DFT results

Au4Tl3 (R-3m, rhombohedral) was studied in PET-OMAD, Reuss's bound at 300 K (on a structure that the potential relaxed and DFT didn't), where its Reuss bulk modulus at 300 K by a learned potential equals 67 GPa.
MgPTc (P4/nmm, tetragonal) was studied in a learned potential, Reuss's bound at 300 K, on a structure that the potential relaxed and DFT didn't, where its Reuss bulk modulus at 300 K by a learned potential equals 129.3 GPa.
AgPdSr (Imm2, orthorhombic) was studied in PET-OMAD, Reuss's bound at 300 K (on a structure that the potential relaxed and DFT didn't), where its Reuss bulk modulus at 300 K by a learned potential equals 51 GPa.
Within a learned potential, Reuss's bound at 300 K, on a structure that the potential relaxed and DFT didn't, InLaLi2 (Fm-3m, cubic) is found to have a Reuss bulk modulus at 300 K by a learned potential of 43.2 GPa.
Within PET-OMAD, Reuss's bound at 300 K, on a structure that the potential relaxed and DFT didn't, BaRh2Si2 (I4/mmm, tetragonal) is found to have a Reuss bulk modulus at 300 K by a learned potential of 62.5 GPa.
SbTeTi6 (Pm-3, cubic) was studied in PET-OMAD, Reuss's bound at 300 K (on a structure that the potential relaxed and DFT didn't), where its Reuss bulk modulus at 300 K by a learned potential equals 109 GPa.
Within a learned potential, Reuss's bound at 300 K, on a structure that the potential relaxed and DFT didn't, ReRhPt (Pnma) is found to have a Reuss bulk modulus at 300 K by a learned potential of 319.7 GPa.
CaZr4P5 (I4/m) was studied in a learned potential, Reuss's bound at 300 K, on a structure that the potential relaxed and DFT didn't, where its Reuss bulk modulus at 300 K by a learned potential equals 123.4 GPa.